First-principles data

polar o-phase (Pca21) HfO2 (101) film with 12 layers of metal ions and vacuum on both sides, polarized along c, with F⁻ adsorbates on the positive surface and fluorine substituted for oxygen on the negative, each at a coverage of 1 per 36 Å² by r2SCAN on r2SCAN+rVV10 geometries (remark: not checked against measurements) -> γ_surf (mean of both faces, relative to the crystal and free HF and H2O at 0 K) 1.13 J/m^2, energy with respect to the bulk monoclinic (P21/c) phase and isolated HF and H2O molecules at 0 K 275.6 meV per cation, E_rel of the parent crystal (reference: bulk monoclinic P21/c) 61.7 meV per cation, energy change relative to the clean slab per surface charge pair added, with HF uptake and H2O release (negative if favourable) -5.010 eV, vacuum-level shift on going from the negatively to the positively polarised face -0.41 eV
free-standing (110) slab of monoclinic (P21/c) ZrO2 with 8 cation layers, lattice relaxed parallel to the surface, original as-cut areas, both faces bare by LDA on r2SCAN+rVV10 geometries (remark: not checked against measurements) -> γ_surf (mean of both faces) 1.54 J/m^2, ΔE_tot w.r.t. the bulk P21/c phase 463.4 meV per cation, absolute value of the vacuum-level discontinuity across the film 0.00 eV
free-standing (100) slab of monoclinic (P21/c) Hf0.5Zr0.5O2 with 6 cation layers, 2 additional O incorporated as peroxide at each surface, cell area 27 Å², Hf and Zr on alternating atomic planes by PBEsol on r2SCAN+rVV10 geometries (remark: not checked against measurements) -> γ_surf (mean of both faces, relative to the crystal and free O2 at 0 K) 1.88 J/m^2, ΔE vs. bulk m-phase (P21/c) and free O2 at 0 K 537.9 meV per cation, adsorption energy per O atom as peroxide, relative to the bare film and O2 (negative if favorable) 0.161 eV, absolute value of the vacuum-level discontinuity across the film 0.01 eV